First-principles data

Compound & Case & Method & Remark & Result \\
\hline
methylated amorphous SiO2 (a model of SiOCH), with 2.8 Si-CH3 and 1.4 OH per nm² & reaction OH* + tBuCOOH → O2CtBu* + H2O (tBuCOOH = pivalic acid), 1.45 nm² cell & r2SCAN+rVV10 & this method missed its lab check on barriers; one patch of a glass that a learned potential made; the slab may have a lower form & energy barrier with respect to the adsorbed state 1.01 eV; transition-state energy relative to the separated reactants 0.11 eV \\
H:Si(001)-2×1 & reaction GeCl2(g) + H* → GeHCl2* (insertion in a surface bond) at a surface Si atom, slab area 2.36 nm² per cell & HSE06-D3(BJ)//r2SCAN+rVV10 with a ωB97M-V cluster correction & not checked against measurements & ΔE‡ relative to the adsorbed reactants 1.31 eV; transition-state energy relative to the separated reactants 0.71 eV; backward energy barrier 1.66 eV; overall E_a (max. rise from any state to a later state) 1.31 eV \\